DFT results

copper interfacial diffusion at the coincidence-lattice interface of Rh(111) against Al-terminated Al₂O₃(0001) in its α phase, 3:1 heterointerface supercell, azimuthal angle 30°, misfit strain of -2.2% and -2.2% accommodated in Al₂O₃ | RPBE (remark: the same calculation in r2SCAN missed its lab check; an idealized interface; the cell's two interfaces act on each other across the thin layer) | migration barrier of the pair of substitutional Cu and a vacancy on Rh sites (along [-101]) 1.37 eV | migration barrier of the pair of substitutional Cu and a vacancy on Rh sites (along [1-21]) 1.37 eV | migration barrier of the Cu interstitial or interstitialcy (along [-101]) 1.12 eV | migration barrier of the Cu interstitial or interstitialcy (along [1-21]) 1.12 eV